First-principles data

crystal & space group & case & functional & remark & result \\
\hline
AlMg$_2$AgSe$_4$ & I$\bar{4}$2m & neutral V$_{Mg}$ defect, magnesium chemical potential at its upper limit & r2SCAN+rVV10 & - & formation energy 5.09 eV \\
Sn$_2$AsTe$_4$ & C2/m & - & r2SCAN+rVV10 & - & bulk modulus 40 GPa \\
SnGeO$_4$ & P$\bar{4}$2$_1$m & - & HSE06 & - & calculated least direct gap 2.99 eV \\
ZrHf$_2$N$_2$(01$\bar{1}$8) surface & R$\bar{3}$m & - & r2SCAN & - & surface energy 2.12 J/m² \\
MoCd$_3$Hg$_8$Te$_{12}$ & P1 & - & r2SCAN+rVV10 & - & formation energy -0.15 eV per atom \\
Pt$_4$Pd$_4$Nb & I4/mmm & - & r2SCAN & - & volume 15.3 Å³ per atom \\
WLu$_6$O$_{12}$ & R$\bar{3}$ & - & HSE06 & - & volume 12.9 Å³ per atom \\
W3NiB3 & Cmcm & (130) surface & r2SCAN & on (130), with the saddle 1.16 eV below the gas & barrier to splitting gaseous H2S in r2SCAN 0.00 eV \\